Computed values

AM05 run on AlCd2LiTe4 in I-42m finished: mean electron mass = 0.14 electron masses
mBJ run on SrNb2O6 in P-31m, -2.4% biaxial strain in the (0001) plane (remark: doubtful) finished: mean electron mass = 1.90 electron masses
DFT (LDA) run on ordered Cs0.5K0.5InF3 in R3 (remark: doubtful) finished: mean electron mass = 0.67 electron masses
DFT (LDA) run on F6SnSr in R-3m finished: mean electron mass = 0.56 electron masses
DFT-r2SCAN run on MgCd4S3Se2 in R3m finished: mean electron mass = 0.15 electron masses
DFT-PBEsol run on CoCu3C6N6 in P-31m, on the lattice of CoAg3C6N6 finished: mean electron mass = 2.25 electron masses
DFT-PBEsol run on CdSSeSr in R3m finished: mean electron mass = 0.15 electron masses
MS-PBEl run on C2O4Pt in P21/c (remark: doubtful) finished: mean electron mass = 1.99 electron masses